First-principles data

Crystal  Symmetry  System  Theory  Result
tetragonal Mg₅RhCu₄  P4/mmm  neutral V_Cu (14-fold site), supercell size: 40 atoms  vdW-DF2  near-Fermi-level density of states (DOS, window half-width ≈ 0.4 eV) 0.330 states/eV per atom
orthorhombic RuWO₅  Pmma  neutral V_O (next to 2 O, 1 Ru and 2 W), supercell size: 28 atoms  MGGAC  near-Fermi-level density of states (DOS, window half-width ≈ 0.4 eV) 0.214 states/eV per atom
linzhiite (iron disilicide)  -  Na_Fe, 5.56% Na substitution  vdW-DF-cx  near-Fermi-level density of states (DOS, window half-width ≈ 0.4 eV) 0.424 states/eV per atom
orthorhombic Rh₃GeBi₂  Cmc2₁  -  DFT (PBEsol)  near-Fermi-level density of states (DOS, window half-width ≈ 0.4 eV) 0.530 states/eV per atom
orthorhombic Sc₃In₅  Cmmm  Al_In (site 3 of 3), site fraction 1/20  DFT (r2SCAN)  near-Fermi-level density of states (DOS, window half-width ≈ 0.4 eV) 0.569 states/eV per atom
tetragonal BaZn₃Ga  I4mm  neutral V_Ga, supercell size: 25 atoms  hybrid DFT (HSE06)  near-Fermi-level density of states (DOS, window half-width ≈ 0.4 eV) 0.410 states/eV per atom
Ti3Sn  Pm-3m  Sc substituting for Ti, 8.33% Sc  DFT (r2SCAN)  near-Fermi-level density of states (DOS, window half-width ≈ 0.4 eV) 1.336 states/eV per atom
monoclinic dieuropium trioxide  -  Zr_Eu (site 3 of 3), site fraction 1/12  DFT (PBEsol)  near-Fermi-level density of states (DOS, window half-width ≈ 0.4 eV) 1.943 states/eV per atom; near-EF spin polarization 100 %; total spin moment ms of the cell 67 Bohr magnetons; largest single-site spin moment (m_max) 6.112 Bohr magnetons